At the MACE-MPA-0 (machine-learned potential) level, BaPt2Sb2 (C2/m) (remark: without LO-TO splitting) shows a highest Γ-point phonon frequency of 143 1/cm. According to PBEsol+SOC, Co6BSi2 (P-62m) has a net magnetization of 0.47 μB/atom. According to PBEsol, a neutral platinum-site vacancy (VPt) (5-fold site) in Ca2Pt3AlGe4 (#115) (cell size N_atoms = 30) has an electronic DOS in a window of about ±0.4 eV centered on the Fermi energy of 0.400 states/eV per atom. At the HSE06 level, a gallium atom occupying a tin lattice site (GaSn) in La2SnO5 (#55) (1-in-4 replacement) shows a calculated largest spacing between adjacent energy levels near the Fermi level of 2.982 eV, a calculated gap between the highest occupied and lowest unoccupied levels of 0.000 eV, a total magnetic moment per cell of 1 μB and a largest atomic spin magnetic moment of 0.236 μB.